## ScZrN (space group P3m1)
RPA@r2SCAN results
remark: doubtful: it includes the strain energy of another functional's geometry
energy of formation: -1.26 eV/atom